First-principles data

Zr3TiSe8 (R-3m)
functional: rVV10
density of states within about 0.4 eV of the Fermi level: 0.203 states/eV per atom

CoNi4 (C2/m)
functional: vdW-DF2
density of states within about 0.4 eV of the Fermi level: 1.521 states/eV per atom
spin polarisation near the Fermi level: -65.37 %
largest spin moment on one atom: 1.706 μB

Mg3PdAl3Ge2 (P-62m)
functional: MACE-MPA-0 (machine-learned potential)
elastic constant C44: 36.65 GPa
Poisson's ratio (Hill average): 0.310
longitudinal speed of sound in a polycrystal: 5.452 km/s
transverse speed of sound in a polycrystal: 2.861 km/s
elastic Debye temperature: 363.7 K

MgZn4O5 (Immm), (010) surface, 6.4 Å film
functional: HSE
surface energy: 0.7 J/m²

(10-10)-oriented La2Ir surface (P-3m1), 3.6-Å-thick slab
functional: vdW-DF
work function: 2.0 eV

Ag3BiSe4 (Pmn21)
functional: r²SCAN
lattice constant a: 8.525 Å
lattice constant b: 7.492 Å
lattice constant c: 7.090 Å

ordered In0.75Ga0.25S (P2/m), sulfur-site tellurium (site 1 of 4), on 1 of 16 sublattice sites
functional: r²SCAN
lattice constant a: 4.869 Å
lattice constant b: 3.903 Å
lattice constant c: 20.86 Å
mean distance from the doped site to its 3 nearest neighbours: 2.816 Å
change in volume per atom: 3.040 %

(100)-oriented Zr2ZnN surface (Cmcm), 6.5-Å-thick slab
functional: HISS
remark: doubtful: it includes the strain energy of another functional's geometry
surface energy: 2.3 J/m²

Mg4AlNbO8 (F-43m), neutral missing niobium atom, 56-atom supercell, referenced to the pure elements
functional: r²SCAN
defect formation energy: 18.1 eV

YScTa2Ir4P4 (Pm)
functional: HSE03
calculated band gap: 0.9 eV

HCoOCl (P63mc)
functional: r²SCAN+rVV10
largest spin moment on one atom: 2.643 μB

(110)-oriented ScIrCoIn surface (F-43m), 8.9-Å-thick slab
functional: LDA
calculated band gap: 0.0 eV

Al2YBiO6 (Cm)
functional: SevenNet-0 (machine-learned potential)
energy of formation: -2.6 eV per atom

GaGeS (C2/m)
functional: r²SCAN+D3(BJ)
volume: 22 Å³ per atom

VFeMo6B8 (Cm)
functional: GGA-PBEsol
energy of formation: -0.5 eV per atom

MgSc3Ir2 (P4/mmm), (110) surface, 4.4 Å film
functional: r²SCAN
surface energy: 1.4 J/m²

ordered Al2Se0.5S2.5 (Cm)
functional: rVV10
mean electron mass: 0.60 electron masses

Sr2ZnNBi (P21/m)
functional: r²SCAN+D3(BJ)-ATM
mean electron mass: 0.64 electron masses

(110)-oriented GeTe2 surface (I-42d), 6.2-Å-thick slab
functional: PET-OMAD-S (machine-learned potential)
surface energy: 0.2 J/m²

Y3IrO (Cmcm)
functional: GAM
density of states within about 0.2 eV of the Fermi level: 0.707 states/eV per atom

Ta2Nb2Ru5Co (Cm)
functional: GGA-PBEsol
volume: 15 Å³ per atom

ScZnIn2, (001)-oriented film, film thickness ca. 7 Å, {0001} surface in the underlying hexagonal setting, Hg substitution at the outermost In positions
functional: optB88-vdW
density of states within about 0.2 eV of the Fermi level: 0.584 states/eV per atom

(11-20)-oriented RbPbTlBr6 surface (P312), 7.5-Å-thick slab
functional: HSE
calculated smallest direct gap: 2.962 eV

SrPd3CuB (P6/mmm), palladium-site indium, on 1 of 18 sublattice sites
functional: GGA-PBEsol
substitution energy: 1.4 eV

NaCl-type CdS, cadmium-site calcium, on 1 of 16 sublattice sites
functional: PET-OMat-S+D3(BJ) (machine-learned potential)
substitution energy: -3.3 eV

MgZr3 (Pmmn), neutral magnesium interstitial, periodic cell with 32 atoms
functional: LDA
density of states within about 0.4 eV of the Fermi level: 1.070 states/eV per atom

Hf2TaSe4Te2 (P3m1), neutral Ta vacancy, 36-atom cell
functional: rVV10
density of states within about 0.4 eV of the Fermi level: 0.293 states/eV per atom

Sc4InBiN2 (P-6m2)
functional: r²SCAN+SOC
density of states within about 0.2 eV of the Fermi level: 0.481 states/eV per atom

KMnCl3 (P-1)
functional: r²SCAN
largest spin moment on one atom: 4.380 μB
measured: KMnCl3 (α, Pnma): ordered moment = 4.6 μB (for Mn)

CeCo3B2 (P6/mmm)
functional: GGA-PBEsol
lattice constant a: 4.975 Å
lattice constant c: 2.986 Å
measured: a = 5.057 Å (298 K)

ordered Nb2Te2.5S0.5 (Cm)
functional: r²SCAN
remark: doubtful: it includes the strain energy of another functional's geometry
energy of formation: -0.6 eV per atom

Au2Ag3, (0001)-oriented film, roughly 12 Å in thickness, a {111} face of the cubic parent, outermost silver substituted with copper
functional: LDA+SOC
remark: doubtful
work function: 4.8 eV